Simulation summary

With r²SCAN + spin-orbit coupling, we obtain for VNiPd6 (space group P4/mmm) a V orbital moment for magnetization along the c axis of 0.011 Bohr magnetons and an orbital moment of V for a-axis magnetisation of 0.016 Bohr magnetons.
With DFT-r2SCAN, we obtain for SrAu₂Sn₂ (space group No. 12) an Au quadrupolar coupling magnitude of 103 MHz and a highest NQR transition frequency for Au of 59.1 MHz.
Calculations on the neutral chromium vacancy (VCr) in AgCr₂Te₄ (space group No. 227) (Cr-rich conditions) with r²SCAN+rVV10 (remark: ends as Ag on Cr's site, 4.7 Å from a vacancy of Ag) yield a net magnetic moment change Δμ of -3.4 Bohr magnetons.
Calculations on LaNiIrGe2 (space group P4/nmm) with DFT-r2SCAN yield an electric field gradient (EFG) Vzz at iridium nuclei of 6.21 ×10²¹ V/m², an iridium electric field gradient (EFG) asymmetry parameter of 0.00, an Ir quadrupolar coupling magnitude of 122 MHz and a highest NQR transition frequency for Ir of 61.2 MHz.
Calculations on the GeAsSe(001)/SiO₂(110) [I4̄2d] heterojunction with r²SCAN+rVV10 with HSE06 band edges yield a hole barrier from GeAsSe into SiO₂ of 3.82 eV and an electron barrier from SiO₂ into GeAsSe of -1.80 eV.
Calculations on CoRh₄Ga₃ (space group No. 47) with DFT-r2SCAN yield a mean Bader charge on cobalt atoms of 0.47 e, a mean Bader charge on rhodium atoms of -0.62 e and a mean Bader charge on gallium atoms of 0.67 e.
Calculations on BiBrTe on In2Se3-tet with HSE06 with a spin-orbit shift yield a theoretical energy gap of In₂Se₃-tet of 1.504 eV and a theoretical energy gap of BiBrTe of 1.226 eV.
With r²SCAN+U, we obtain for SrMo3O6(PO4)2 (space group P21/m) (at 600 K) a percent of heat-carrying phonon scattering due to four-phonon processes of 19 and a tunnelling contribution as a percentage of thermal conductivity of 40.
Calculations on recoil-free γ-ray resonance absorption by gold-197 in Sr₃Au₂Ge₂ (space group No. 12) with DFT-r2SCAN yield an Au quadrupole splitting of 5.02 mm/s, an electric field gradient (EFG) Vzz at gold nuclei of 45.5 ×10²¹ V/m² and a gold electric field gradient (EFG) asymmetry parameter of 0.50.
Calculations on FeRuIrSi (space group No. 216) with DFT-r2SCAN yield a universal anisotropy of 0.24.
With r²SCAN + spin-orbit coupling, we obtain for Ta2Co3Ir3 (space group Pmmm) a MCA constant of 1.12 MJ/m³ and a magnetic anisotropy energy (MAE) of 0.25 meV per magnetic atom.
With DFT-r2SCAN, we obtain for Ho₂Pt (space group No. 62) an electric field gradient (EFG) Vzz at platinum nuclei of 15.7 ×10²¹ V/m² and a platinum electric field gradient (EFG) asymmetry parameter of 0.47.